[r²SCAN] tetragonal PrZnSbO(001) surface [P4/nmm, no. 129], outermost layer a half layer of Zn, subsurface Sb: outward relaxation of surface Zn atoms relative to the slab center = -0.94 Å
[r2SCAN+U on a learned potential's paths] ilmenite NiTiO3 [R-3], O migration by the vacancy mechanism, charge: -2, path: the easiest: migration barrier = 0.95 eV